{"compound": "AlNaSi(001) surface", "space_group": "P4/nmm, No. 129", "method": "r2SCAN meta-GGA", "surface formation energy [J/m2]": 0.27}
{"compound": "Cs2SnO2", "space_group": "P21/c", "method": "r2SCAN+rVV10", "theoretical minimum direct band gap [eV]": 2.35}
{"compound": "SiO2: α-quartz with 2 F and 2 H added, and 1 O removed, in charge state +2, structure 490cd2", "method": "r2SCAN meta-GGA", "E − E_initial [eV]": -1.32}
{"compound": "SnTlCl₅", "space_group": "C2/m, No. 12", "system": "point defect Ga_Sn", "method": "the study of a defect (r2SCAN+rVV10, against HSE06's band edges, with one trapped carrier's self-interaction removed)", "defect formation energy at mid-gap under the most favorable growth conditions [eV]": 1.22, "peak emission energy E_em [eV]": 0.10, "classical capture barrier [eV]": 0.00}
{"compound": "GaAs with 1×10¹³ cm⁻³ Hg at +0.6% strain", "method": "VASP (r2SCAN)", "remark": "the next with an even envelope", "energy gap to the next level [meV]": 24.7}
{"compound": "Ir₃HfB₄", "space_group": "P6₃/m, No. 176", "method": "DFT (PBEsol)", "magnetic moment per atom [μ_B/atom]": 0.00}
{"compound": "Rh₃Er₂Ge", "space_group": "R3̄m, No. 166", "method": "r2SCAN meta-GGA", "E_f [eV per atom]": -0.98}
{"compound": "InMg₂AgTe₄", "space_group": "I4̄2m, No. 121", "method": "r2SCAN meta-GGA", "density [g/cm³]": 4.78, "decomposition energy ΔE_d (compound minus competing phases) [meV/atom]": 8, "cohesive energy (E_coh) [eV per atom]": 2.93}
{"compound": "AlN: AlN with 1 C, 1 Sc and 3 H added, and 1 Al removed, structure ff4498", "method": "Our DFT code (PBEsol)", "E − E_initial [eV]": -4.02}
{"compound": "NbScO₄", "space_group": "I4₁md, No. 109", "method": "r2SCAN meta-GGA", "density [g/cm³]": 4.70, "decomposition energy ΔE_d (compound minus competing phases) [meV/atom]": 38, "cohesive energy (E_coh) [eV per atom]": 6.96}
{"compound": "PaCsO₃", "space_group": "R3̄, No. 148", "method": "r2SCAN+rVV10", "theoretical minimum direct band gap [eV]": 3.97}
{"compound": "Li₃SO₄Br", "space_group": "P4/nmm, No. 129", "method": "r2SCAN meta-GGA", "theoretical E_g [eV]": 7.02}